First-principles data

Within PBE, trigonal LiBaGaF6 in P312 (remark: without LO-TO splitting) is found to have a top optical phonon of 503 cm⁻¹.

Within PBE, orthorhombic Ga4P2AsSb in Amm2 is found to have a shear modulus (Hill average) of 39.87 GPa, a Young's modulus (Hill average) of 98.40 GPa, a Poisson's ratio (Hill average) of 0.234, a Vickers hardness (empirical estimate) of 6.020 GPa, a longitudinal speed of sound in a polycrystal of 4.942 km/s and a transverse speed of sound in a polycrystal of 2.912 km/s.

Measurements on unstrained ZrO2 (phase not stated) find a band gap of 5.8 eV (indirect). Within B3LYP, anatase-type zirconium oxide (+2% biaxial strain in the (001) plane) is found to have a calculated band gap of 5.6 eV.

orthorhombic TiMoSi4 in F222 was studied in PBE, where its density of states within about 0.2 eV of the Fermi level equals 0.361 states/eV per atom.

Within PBE, MnGa4 in Im-3m (-3% uniaxial strain along [110]) is found to have a net moment of 0.0 μB per atom.

Within SevenNet-0 (machine-learned potential), wurtzite cadmium telluride (+1% uniaxial strain along [1-100]) is found to have an energy relative to the unstrained cell of 0.309 meV/atom and a uniaxial stress, positive in tension of 0.276 GPa.

rhombohedral Ba3SrSi8 in R32 was studied in PET-OMat-S (machine-learned potential) (remark: without LO-TO splitting), where its top optical phonon equals 348 cm⁻¹.

BAlAsSb in R3m was studied in SevenNet-l3i5 (machine-learned potential), where its lowest optical phonon at the zone centre (negative if imaginary) equals 86.99 cm⁻¹.

tetragonal SrMnPbBi in I4/mmm was studied in MACE-MPA-0 (machine-learned potential) (remark: not the ground state), where its volume equals 30 Å³ per atom.

tetragonal Na2Mn2PAs in P4mm (spins alternating (001) planes) was studied in PBEsol, where its volume equals 17 Å³ per atom.

Within PET-OMat-S (machine-learned potential), rhombohedral CdMnSeTe in R-3m (remark: doubtful: it relaxed to a cell whose proportions differ from the given one's by over 8%) is found to have a shear modulus (Hill average) of 21.65 GPa, a Young's modulus (Hill average) of 57.28 GPa, an elastic constant C11 of 83.09 GPa, an elastic constant C12 of 33.34 GPa, an elastic constant C13 of 41.97 GPa and an elastic constant C33 of 84.96 GPa.

monoclinic HfSnSi2O8 in Pm was studied in PBEsol, where its volume equals 10 Å³ per atom.

tetragonal GaAl3Sb4 in P-4m2 (at 8 GPa) was studied in HSE06@PBE, where its calculated band gap equals 1.4 eV.

Within PBE, tetragonal Li2MgSb2O7 in I4/mmm (at 12 GPa) is found to have a volume of 11 Å³ per atom.

Within PBE, monoclinic Ir3Te5Se in Cm (+0.8% biaxial strain in the (010) plane) is found to have a lattice constant a of 20.07 Å, a lattice constant b of 4.000 Å, a lattice constant c of 5.404 Å, a density of 9.908 g/cm³, a mean distance to the nearest neighbour of 2.628 Å and a shortest distance from Ir to its first shell of neighbours of 2.566 Å.

In experiments on SiC (P63mc), the Young's modulus is 440 GPa (4-layer polytype, ceramic, mixed 4H/6H, powder with 0.22 wt% O, 3.19 g/cm3), the C11 is 507 GPa (4H, single crystal, Brillouin scattering), the C12 is 95 GPa (hexagonal (4H, 6H), single crystal, one value given for both 4H and 6H) and the C13 is 52 GPa (4H, 300 K). In experiments on SiC (phase not stated), the shear modulus is 192 GPa. Within GFN1-xTB (tight binding), 4H-silicon carbide (started as P63mc) is found to have a shear modulus (Hill average) of 135.0 GPa, a Young's modulus (Hill average) of 331.8 GPa, an elastic constant C11 of 398.6 GPa, an elastic constant C12 of 124.5 GPa and an elastic constant C13 of 83.30 GPa.